AgBiCaTe3 in P2_1/m | r2SCAN+rVV10 | elastic constant C11: 43.6 GPa | elastic constant C12: 23.3 GPa | elastic constant C13: 39.4 GPa | elastic constant C22: 77.1 GPa | elastic constant C23: 31.2 GPa | elastic constant C33: 51.0 GPa
Al7La2Zn in P4mm | r2SCAN | n(La 5d) per atom summed over filled states: 2.3 | centroid of the occupied La 5d PDOS (EF = 0): -2.53 eV | n(La 4f) per atom summed over filled states: 0.2 | centroid of the occupied La 4f PDOS (EF = 0): -1.45 eV | n(Zn 3d) per atom summed over filled states: 9.9 | centroid of the occupied Zn 3d PDOS (EF = 0): -8.00 eV
Gd2Re3Si5 in P4/mnc | r2SCAN | Vzz(Gd): 12.7 ×10²¹ V/m² | EFG asymmetry parameter η at the Gd site: 0.25 | unsigned quadrupole coupling constant (QCC) of Gd: 390 MHz | Gd NQR frequency ν_NQR (highest line): 197 MHz
C2MnY2 in C2/m | r2SCAN | normalized volume derivative of the magnetic moment, (V/M)(dM/dV): 1.32 | bulk modulus: 100 GPa
CaMn2O6Pu in Cm | r2SCAN+U | net magnetization: 1.20 μB per atom
C3Ti2W2 in C2/m | r2SCAN | reflectance at a wavelength of 450 nm: 48 % | reflectance at a wavelength of 550 nm: 51 % | reflectance at a wavelength of 633 nm: 52 % | reflectance at a wavelength of 650 nm: 53 %
GaNbRh in P6_3/mmc | r2SCAN | volume: 15.1 Å³/atom
Ni2AuIn in I-4m2 | r2SCAN | absorption cross section per particle volume (C_abs/V) for a small sphere immersed in water, 400 to 700 nm: 20 μm²/μm³ | absorption cross section per particle volume (C_abs/V) for a small sphere immersed in water, 700 to 1350 nm: 5.6 μm²/μm³
(ClF2)(BF4) (difluorochloronium tetrafluoroborate) in P2_1/c | r2SCAN+rVV10 | mean B Bader volume: 1.0 Å^3 | mean Cl Bader volume: 14.5 Å^3 | mean F Bader volume: 14.1 Å^3
BaGaSr in I4mm | r2SCAN+rVV10 | reflectance at a wavelength of 450 nm: 49 % | reflectance at a wavelength of 550 nm: 56 % | reflectance at a wavelength of 633 nm: 57 % | reflectance at a wavelength of 650 nm: 57 %
TaFe2Ni in P4/mmm | r2SCAN | DOS at EF with SOC: 0.49 per eV per atom | SOC-corrected cohesive energy: 5.36 eV/atom
CrNaP2Se6 in C2 | r2SCAN+rVV10 | Curie–Weiss temperature: 67 K